Simulation summary

Calculations on RbKGa<sub>2</sub>H<sub>2</sub> [Cm, No. 8] with HSE06 yield a calculated VBM–CBM gap of 0.00 eV.

Calculations on the (0 0 1) perovskite InCrO<sub>3</sub> surface (7.7 Å film) with r2SCAN+rVV10 (remark: not the ground state) yield a calculated VBM–CBM gap of 0.80 eV.

Calculations on the (1 0 0) SrAl<sub>2</sub>Te<sub>4</sub> surface [P4/nbm, No. 125] (12.3 Å film) with TASK yield a calculated VBM–CBM gap of 3.18 eV.

Calculations on the (11-20) surface of Zr4RuAlC2 [P-6m2] (4.9 Å film) with HSE06 yield a calculated VBM–CBM gap of 0.00 eV.

Calculations on the (1 0 0) BaMgS<sub>2</sub> surface [Pnma, No. 62] (10.7 Å film) with HSE06 yield a calculated VBM–CBM gap of 2.51 eV.

Calculations on SrAg2In5 [Immm] with r2SCAN yield a calculated VBM–CBM gap of 0.00 eV.

With r2SCAN, we obtain for the (1 0 0) Ca<sub>4</sub>ZnO<sub>5</sub> surface [I4, No. 79] (11.0 Å film) a calculated VBM–CBM gap of 2.96 eV.

Calculations on the (010) surface of HfZr3N2 [Amm2] (3.8 Å film) with HSE06 yield a calculated VBM–CBM gap of 0.00 eV.

With HISS, we obtain for GeS [Cmcm] a calculated VBM–CBM gap of 0.82 eV. In experiments on GeS (phase not stated), the band gap is 1.65 eV (indirect, bulk).

With HSE06, we obtain for Ir<sub>2</sub>Co<sub>3</sub> [I4/mmm, No. 139] a calculated VBM–CBM gap of 0.00 eV.

Calculations on the (1 0 1) tetragonal U<sub>3</sub>Si surface (4.8 Å film) with HSE03 yield a calculated VBM–CBM gap of 0.00 eV. As measured, bulk U3Si (I4/mcm) has a band gap of 0 eV (metallic, no gap).

With r2SCAN, we obtain for Sr2CeAu6Ge6 [Fmmm] a calculated VBM–CBM gap of 0.00 eV.